Computed values

Crystal, Symmetry, Case, Theory, Electronic DOS in a window of about ±0.2 eV centered on the Fermi energy [states/eV per atom]
NiPdSi2, P2_1, +3% (100) biaxial strain, LAK, 0.223